Simulation summary

1. GaBi in P2$_{1}$/m, monoclinic: r²SCAN+rVV10 elastic constant C$_{11}$ 96.0 GPa, elastic constant C$_{12}$ 33.9 GPa, elastic constant C$_{13}$ 26.9 GPa, elastic constant C$_{22}$ 95.9 GPa, elastic constant C$_{23}$ 46.9 GPa, elastic constant C$_{33}$ 65.1 GPa
2. Np2H2SeS in P-3m1: HSE06 hybrid DFT theoretical minimum direct energy gap 1.36 eV
3. Sr2In2Bi2P in C2/m: r²SCAN+rVV10 reflectivity at 450 nm 49 %, reflectivity at 550 nm 49 %, reflectivity at 633 nm 53 %, reflectivity at 650 nm 54 %
4. Sr$_{3}$Ce$_{2}$PuAs$_{6}$ in C2/m, monoclinic: r²SCAN+rVV10 hole effective mass along the b axis 1.1 m_0, m$_{h}$* (12° from a) 1.6 m_0, m$_{h}$ at 12° to the (001) plane normal 1.9 m_0
5. W2Mo5Cr in P2/m: r2SCAN meta-GGA DOS at the Fermi level 0.43 per eV per atom
6. La$_{4}$Ir$_{4}$Ge$_{3}$ in C2/c, monoclinic: r2SCAN meta-GGA volume 22 Å^3/atom
7. Sr$_{8}$Bi$_{5}$Te in I$\bar{4}$, tetragonal: r²SCAN+rVV10 shortest Sr–Bi distance 3.36 Å, shortest Sr–Te distance 3.37 Å
8. C$_{21}$H$_{15}$F$_{2}$NO in P2$_{1}$, monoclinic: r²SCAN+rVV10 distance to the convex hull 235 meV atom⁻¹, cohesive energy 5.31 eV atom⁻¹, crystal density 1.47 g/cm³
9. SrLaZn$_{2}$ in P4/mmm, tetragonal: r2SCAN meta-GGA mean net atomic charge of Sr from Bader analysis 1.24 e, mean net atomic charge of La from Bader analysis 1.12 e, mean net atomic charge of Zn from Bader analysis -1.18 e
10. NaIn2WF8 in C2/m: r²SCAN+U n-type DOS effective mass 1.9 m_0, effective density of states at the conduction band edge at 300 K 6.6e+19 cm⁻³, energy offset of the next same-spin conduction band 0.54 eV, m$_{h}$* 1.2 m_0, hole density-of-states effective mass 4.9 m_0, valence band effective density of states N$_{v}$ at 300 K 2.7e+20 cm⁻³
11. CaPb$_{2}$UO$_{6}$ in P2$_{1}$/c, monoclinic: r2SCAN meta-GGA average volume of calcium atoms by Bader partitioning 11.8 Å^3, average volume of lead atoms by Bader partitioning 21.9 Å^3, average volume of uranium atoms by Bader partitioning 14.0 Å^3, average volume of oxygen atoms by Bader partitioning 14.6 Å^3
12. ScTi$_{2}$Zn$_{6}$ in P6/mmm, hexagonal: r2SCAN meta-GGA bulk modulus B 101 GPa
13. Ti$_{2}$V$_{2}$Mo$_{3}$ in R$\bar{3}$m, rhombohedral: r2SCAN meta-GGA reflectivity at 450 nm 55 %, reflectivity at 550 nm 56 %, reflectivity at 633 nm 57 %, reflectivity at 650 nm 58 %
14. NaBi(SeO$_{4}$)$_{2}$ in C2/m, monoclinic: r²SCAN+SOC valence-band spin splitting Δ$_{v}$ 0.00 meV, spin-splitting coefficient α$_{VB}$ 0.00 eV Å, conduction band spin-splitting energy 0.00 meV, spin-splitting parameter α of the conduction band 0.00 eV Å
15. BaSrMg6 in Amm2: r2SCAN meta-GGA mean net atomic charge of Ba from Bader analysis 0.95 e, mean net atomic charge of Sr from Bader analysis 1.23 e, mean net atomic charge of Mg from Bader analysis -0.36 e
16. LiLa3SiS7 in P63: r2SCAN meta-GGA effective mass of electrons 1.10 m_0